Computed values

1. F4IRb (I4/mcm, #140): DFT-HSE06 computed direct band gap 4.59 eV
2. SrSiAs2 (I-42d): DFT-r2SCAN computed direct band gap 1.39 eV